Formula & Space group & Theory & dω/dP of the highest-frequency Γ-point mode [cm⁻¹ per GPa] & Mode Grüneisen parameter of the highest-frequency zone-center phonon & Pressure-induced shift rate of the highest-frequency Raman peak [cm⁻¹ per GPa] & min. mode Gruneisen parameter at Γ (wavenumbers over 50 cm⁻¹) & Bulk modulus K under hydrostatic loading [GPa] & ω_max(Γ) without LO-TO splitting [cm⁻¹] \\
\hline
Tl₂Ca₂O₅ & Cmc2₁, orthorhombic & r2SCAN & 4.80 & 0.89 & 4.80 & 0.22 & 108 & 579 \\